Computed values

Formula	Space group	Functional	Result
Ge3Si3N8	Pm	revPBE	hole mass (harmonic mean over directions) 1.259 m_e
Pb2TiNbO6	P4/mmm	GGA-PBEsol	volume 12.6 Å³/atom